Calculated properties

## MoS2, free-standing 2D crystal, uniaxial Δa/a0 = +1.5%, with a the shortest lattice vector
DFT-PBEsol results
hole effective mass mh* harmonically averaged over directions: 2.523 m₀
strain energy: 2.647 meV/atom
uniaxial stress (tension positive): 1.936 N/m

## zinc-blende ZnO, strained +3.6% in shear between [001] and [110]
PBE+D4+U results
hole effective mass mh* harmonically averaged over directions: 0.556 m₀
strain energy: 3.423 meV/atom
τ: 2.674 GPa
measured: unstrained ZnO (wurtzite, P63mc): hole mass = 0.59 m_e

## TiAsCl (space group P3m1)
optB88-vdW results
hole effective mass mh* harmonically averaged over directions: 2.100 m₀
shear modulus (VRH average): 19.46 GPa
isotropic Young's modulus in the Voigt–Reuss–Hill (VRH) scheme: 48.68 GPa
elastic stiffness constant C11: 98.93 GPa
elastic stiffness constant C12: 24.54 GPa

## ScYN2 (space group P3m1)
DFT-PBEsol results
hole effective mass mh* harmonically averaged over directions: 0.433 m₀
shear modulus (VRH average): 50.88 GPa
isotropic Young's modulus in the Voigt–Reuss–Hill (VRH) scheme: 136.3 GPa
elastic stiffness constant C11: 193.9 GPa
elastic stiffness constant C12: 150.4 GPa

## Ca2SbTaO6 (space group I4/m)
DFT-r2SCAN results
hole effective mass mh* harmonically averaged over directions: 0.384 m₀

## NbVS5 (space group Pmn21)
DFT-PBEsol results
hole effective mass mh* harmonically averaged over directions: 1.136 m₀

## cubic pyrochlore Pb2Ta2O7
mBJ results
remark: doubtful
hole effective mass mh* harmonically averaged over directions: 3.167 m₀

## BaSrHf2O6 (space group P4/mmm)
DFT (LDA) results
remark: doubtful
hole effective mass mh* harmonically averaged over directions: 1.191 m₀